DFT results

At the r2SCAN level, Li2Ba2AgAsTe2 (space group #186) shows an ion-clamped dielectric constant (r²SCAN) of 7.84. At the RPBE level, Pd9Te4(110) (space group #14) shows an electron work function of 4.6 eV.